Computed values

## α-cristobalite SiO2 cut along the (101) plane and hydroxylated to 4.9 Q³ Si–OH groups per nm², etch step (*O)3SiF + H2O(g) + H2O(g) → (*O)2SiF(OH) + *OH + H2O(g) (H2O breaking the Si-O back bond, with a second H2O as the proton's relay), 1.63 nm² cell
HSE06-D3(BJ)//r²SCAN+rVV10 with a ωB97M-V cluster correction results
remark: r2SCAN+rVV10 missed its lab check on barriers; a better way to the gas may need less
overall activation energy (maximum energy rise from any state to any later state, desorption included): 1.50 eV

## am-InGaZnO4, O atom (bonded to 3 In and 1 Zn; 3.95 Å from the defect) at interstitial H (charge -1; as a hydroxyl; nearest metals Ga at 2.5 Å, In at 2.7 Å, In at 2.9 Å, In at 2.9 Å and Zn at 3.0 Å)
HSE06 on r²SCAN geometries results
remark: such values missed their lab check; a learned potential made the glass; it may ionize in a larger cell; metals trap two of the electrons, and in HSE06 such forms are almost never as stable as charge +1; includes a lasting rearrangement of the glass
¹⁷O QCC (C_Q): 2.61 MHz

## Pt_6/NH-TiN(111) (full NH layer on the next N sites), lowest form found, unreacted with the surface
DFT-PBEsol results
remark: the same calculation in r2SCAN+rVV10 missed its lab check; a larger cell may hold a lower, longer shape; rests on an intact structure that is metastable against reacting with the surface; an idealized termination
Eb/n relative to isolated adatoms (positive = attractive): 1.68 eV
detachment energy of one atom to an isolated adatom: 2.33 eV
E_4 + E_2 − EN (adsorbed clusters, N the total number of atoms): 2.97 eV
E_3 + E_3 − EN (adsorbed clusters, N the total number of atoms): 3.26 eV

## a-Al2O3 with a surface OH coverage of 7.2 per nm², MoO2Cl2 adsorbed on a full inhibitor layer of chlorotrimethylsilane (bound by SiMe3Cl + H* → SiC3H9* + HCl; 2.7 per nm²), 1.11 nm² cell
transition-state theory on ωB97M-V//r²SCAN+rVV10 results
remark: not checked against measurements; one patch of a glass that a learned potential made; the slab has a lower form; with estimated vibrations
log10 k_des (k_des in s⁻¹) for desorption of the intact molecule at 250 °C: 12.3

## H2(ads) → 2 H(ads) on Mo(321) with 7.2 preadsorbed C atoms per nm², 1.11 nm² cell
harmonic transition-state theory on rev-vdW-DF2 results
remark: this method missed its lab check on clean surfaces' barriers; the surface itself rearranges
log10 of the forward rate coefficient in s⁻¹ at 200 °C: 12.8
log10 of the forward rate coefficient in s⁻¹ at 300 °C: 12.8
log10 of the forward rate coefficient in s⁻¹ at 400 °C: 12.8
log10 of the backward rate constant in site⁻¹ s⁻¹ at 300 °C and unit coverages: 6.7
base-10 logarithm of the reaction probability per incident gas molecule at 300 °C, if not blocked by the layer: 0.0

## hydroxyl-covered monoclinic HfO2(-111) with OH densities of 2.3 nm⁻² (terminal) and 2.3 nm⁻² (bridging), surface Hf atom (bonded to 7 O, and to O of the adsorbate; 1.8 Å below the adsorbate-free surface's top heavy atom) beside adsorbed atomic O, coverage 0.76 per nm²
r²SCAN ΔSCF on r²SCAN+rVV10 geometries results
remark: its lab check passed, but had no case like this; less sure for a transition metal in a compound
Hf 4f7/2 BE shift from the substrate signal: 0.15 eV
initial-state contribution to the Hf 4f7/2 core-level shift relative to the substrate peak: 0.00 eV
ΔBE_final(Hf 4f7/2) vs. substrate peak: 0.15 eV

## β-Si3N4(0001) surface with 6.0 NH2/nm² and 6.0 NH/nm², reaction N-SiH2(NHtBu)* + NH3 → N-SiH2(NH2)* + tBuNH2 (co-reactant's ligand exchange; following N-H* + SiH2(NHtBu)2 → N-SiH2(NHtBu)* + tBuNH2; the grafted Si is bonded to one NH of the surface), 1.50 nm² cell
RPBE//r²SCAN+rVV10 results
remark: r2SCAN+rVV10 missed its lab check on barriers
activation energy with respect to the adsorbed reactant: 1.42 eV
ETS relative to separated reactants: 1.48 eV
ΔE‡_rev (adsorbed products): 1.64 eV
overall activation energy, largest rise from any state to a later one, with desorption included: 1.48 eV

## amorphous Si4O5N2 with one added Zn atom, Fermi level at mid-gap
r²SCAN+rVV10 on r²SCAN geometries results
remark: not checked against measurements; a learned potential made the glass; no lower charge was tried
energetically favored charge state: 0.00 e

## the gas-phase reaction Fe(C4H6)(CO)3 → Fe(C4H6)(CO)2 + CO, C4H6: butadiene
ωB97M-V//PBE0-D3(BJ) results
remark: this method missed its lab check; unsure, as CCSD(T) disagrees; a ground state's spin is unsure
bond strength as the dissociation enthalpy at T = 298 K: 150.6 kJ/mol
G(products) − G(reactants) at 298 K and 1 bar: 96 kJ/mol
G(products) − G(reactants) at 500 K and 1 bar: 58 kJ/mol
G(products) − G(reactants) at 700 K and 1 bar: 20 kJ/mol

## ruthenium metal (Ru) (P6_3/mmc, hexagonal), O adatom on the (0001) surface, unreconstructed, with the B step (close-packed, with a triangular microfacet), on the vicinal (01-19) surface with terraces 10.5 Å wide on average, between A and B steps in turn, one O per 8.1 Å of step, with O at the step, bonded to 2 Ru of the step's edge
RPBE on rescaled PBEsol geometries results
remark: not checked against measurements
energy relative to the most stable terrace site: -0.19 eV

## dissociative ionization of gaseous MoO(NH2)2 by electron impact to give MoO(NH2) + NH2⁺ + 2 e⁻
PBE0-D3(BJ)//ωB97X-D3(BJ) results
remark: not checked against measurements; a ground state's spin is unsure
thermochemical onset at 0 K: 14.53 eV

## amorphous InGaZnO_x (In/Ga/Zn molar ratio 10/1/1), In atom (bonded to 6 O at 2.08 to 2.34 Å), defect-free, quenched sample 3
r²SCAN with semicore states results
remark: such values missed their lab check, which had only other elements; a learned potential made the glass
¹¹⁵In C_Q: 323 MHz

## strontium disilicide (SrSi2) (P4_332, cubic), r2SCAN structure
DFT-PBEsol results
remark: it has a gap, or nearly one, in some functional, so may be no metal
Sharvin conductance per unit area through the (001) plane: 0.0861 ×10¹⁵ S/m²
Sharvin conductance per unit area through the (110) plane: 0.0885 ×10¹⁵ S/m²
Sharvin conductance per unit area through the (111) plane: 0.0917 ×10¹⁵ S/m²

## breakup of the free Sb(SiH3)2⁻ ion into separated Sb(SiH3) and SiH3⁻ fragments
ωB97M-V//ωB97X-D3(BJ) results
remark: not checked against measurements
energy of dissociation at 0 K: 2.99 eV

## gaseous InCl2(NSi2H6), NSi2H6: disilylamido
PBE0-D3(BJ) results
In-Cl bond distance, center to ligand: 2.308 angstrom
In-N bond distance, center to ligand: 2.016 angstrom
q_IAO of the central In: 1.06 e
net Bader charge on the In center: 1.63 e

## a 5-layer stack of WSe2 in AbA BcB CbC AcA CaC stacking, sites lettered from the bottom, anions in capitals
DFT (LDA) results
remark: not checked against measurements
vacuum-aligned VBM (upper-side vacuum): -5.021 eV
E_CBM − E_vac (top side): -4.072 eV